DFT results

r2SCAN+U+rVV10 run on CrTa2F12 [P-1] finished: average electron effective mass = 18.00 m0